Computed values

1. WO3 in P-421m, (001) slab, terminated by half a plane of O over W, from the bulk band edges: DFT-r2SCAN electron affinity 6.32 eV [experiment: WO3 (P21/c): electron affinity 6.4 eV]
2. PdF2 in Pa-3, (111) slab, terminated by 3 F over F, from the bulk band edges: DFT-HSE06 electron affinity 4.69 eV
3. Sc2Zr2O7 in C2/m, (110) slab, terminated by O over O and Sc, from the bulk band edges: DFT-r2SCAN electron affinity 2.88 eV
4. In3AlP4 in P-43m, (110) surface, ending in P over 2 In, from the bulk band edges: DFT-r2SCAN electron affinity 3.83 eV
5. triclinic BiTaO4, (01-1) slab, terminated by O over O and TaO, from the bulk band edges: DFT-r2SCAN electron affinity 4.68 eV
6. TiNbO4 in I41md, (100) slab, terminated by O over TiNbO2, from the bulk band edges: r2SCAN+U electron affinity 4.43 eV
7. In3CrF6 in R-3, (01-12) surface, ending in In over F, from the bulk band edges: r2SCAN+U electron affinity 3.32 eV
8. Ba5In4Te4S7 in Imm2, (010) slab, terminated by Te over In, from the bulk band edges: DFT-HSE06 electron affinity 3.67 eV